* Zr_Cu defect 3.7 Å below the Cu(110) surface: rev-vdW-DF2 Zr height above the topmost atoms of the clean surface -3.63 Å, Δr(Zr) relative to the lattice site 0.11 Å, distance from the zirconium atom to its nearest copper neighbor 2.61 Å, net charge on zirconium (Bader partitioning) 1.36 e, maximum atomic displacement d_max in the host 0.23 Å